Computed values

## Zr4C3O in Cmmm
DFT-r2SCAN results
lattice parameter a: 6.645 Å
unit-cell parameter b: 9.349 Å
lattice parameter c: 3.305 Å

## Ge2BiSb3Te8 in Cm, lead dopant on an antimony site (PbSb) (site 2 of 3), sublattice concentration 1/9
r2SCAN+rVV10 results
lattice parameter a: 7.403 Å
unit-cell parameter b: 4.255 Å
average distance from the dopant site to its 6 nearest neighbors: 3.166 Å
change in cell volume per atom: -0.268 %

## alpha-Ta2C in P-3m1, zirconium dopant on a tantalum site (ZrTa), sublattice concentration 1/18
DFT-r2SCAN results
lattice parameter a: 3.119 Å
lattice parameter c: 4.966 Å
average distance from the dopant site to its 3 nearest neighbors: 2.263 Å
change in cell volume per atom: 1.010 %

## AuAg3Se2 in I4132, lead dopant on a gold site (PbAu), sublattice concentration 1/4
DFT-r2SCAN results
lattice parameter a: 10.21 Å
average distance from the dopant site to its 2 nearest neighbors: 3.046 Å
change in cell volume per atom: 3.603 %

## Ga2Hf5N3 in R-3m
DFT-r2SCAN results
lattice parameter a: 3.191 Å
lattice parameter c: 49.66 Å

## MgZn3O4 in Cmcm
DFT-r2SCAN results
lattice parameter a: 7.796 Å
unit-cell parameter b: 7.785 Å
lattice parameter c: 6.505 Å
ρ_calc: 4.785 g/cm3
mean nearest-neighbour distance: 1.940 Å
separation of the closest pair of atoms: 1.933 Å

## Ge3Si5 in P-4m2, aluminum dopant on a silicon site (AlSi) (next to 2 Ge and 2 Si), sublattice concentration 1/20
DFT-r2SCAN results
lattice parameter a: 3.903 Å
lattice parameter c: 11.12 Å
average distance from the dopant site to its 4 nearest neighbors: 2.451 Å
change in cell volume per atom: 0.775 %

## Ga5Al3TeSe7 in P3m1
r2SCAN+D3(BJ) results
lattice parameter a: 3.791 Å
lattice parameter c: 32.63 Å